| Crystal | Symmetry | experiment | Theory | Result |
|---|---|---|---|---|
| half-Heusler LiInGe | #216 | - | r2SCAN | mass per unit volume 5.12 g/cm3; energy above the lowest-energy combination of other phases -90 meV atom⁻¹; cohesive energy (E$_{coh}$) 2.95 eV/atom; D(E$_{F}$) 0.00 per eV per atom |
| Li$_{4}$OsO$_{5}$ | #2 | - | r2SCAN | mass per unit volume 5.77 g/cm3; cohesive energy (E$_{coh}$) 4.69 eV/atom |
| NbB$_{3}$ | #12 | - | r2SCAN | mass per unit volume 6.02 g/cm3; cohesive energy (E$_{coh}$) 6.77 eV/atom; D(E$_{F}$) 0.23 per eV per atom |
| Mn4AsCl5 | P-1 | - | r2SCAN+U+rVV10 | mass per unit volume 3.36 g/cm3 |
| CrSnF6 | I4/mmm | - | r2SCAN+U | mass per unit volume 3.53 g/cm3; energy above the lowest-energy combination of other phases 121 meV atom⁻¹ |
| Sc$_{4}$Pt$_{6}$Al$_{7}$ | #229 | - | PBE | mass per unit volume 8.80 g/cm3; cohesive energy (E$_{coh}$) 5.25 eV/atom; D(E$_{F}$) 0.73 per eV per atom |
| MgMn$_{4}$Te$_{5}$ | #63 | - | r2SCAN+rVV10 | mass per unit volume 5.98 g/cm3; cohesive energy (E$_{coh}$) 3.46 eV/atom |
| Mn$_{3}$Ga | #221 | Mn3Ga (tetragonal, I4/mmm): density 7184 kg/m³, or 7.184 g/cm³ (300 K, from X-ray cell) | r2SCAN | mass per unit volume 6.83 g/cm3; energy above the lowest-energy combination of other phases 28 meV atom⁻¹; cohesive energy (E$_{coh}$) 3.26 eV/atom; D(E$_{F}$) 0.73 per eV per atom |
| FeCo$_{3}$ | #221 | - | r2SCAN | mass per unit volume 8.73 g/cm3; energy above the lowest-energy combination of other phases 97 meV atom⁻¹; cohesive energy (E$_{coh}$) 4.72 eV/atom; D(E$_{F}$) 0.54 per eV per atom |
| CsCl-type RhBe | - | density 9.036 g/cm³ (X-ray density) | PBE | mass per unit volume 8.65 g/cm3; cohesive energy (E$_{coh}$) 5.33 eV/atom; D(E$_{F}$) 0.70 per eV per atom |
| CoRhP | #129 | - | r2SCAN | mass per unit volume 8.49 g/cm3; energy above the lowest-energy combination of other phases 52 meV atom⁻¹; cohesive energy (E$_{coh}$) 5.12 eV/atom; D(E$_{F}$) 0.37 per eV per atom |
| NiMn$_{2}$OsO$_{6}$ | #1 | - | r2SCAN+U | mass per unit volume 7.14 g/cm3; D(E$_{F}$) 0.103 per eV per atom |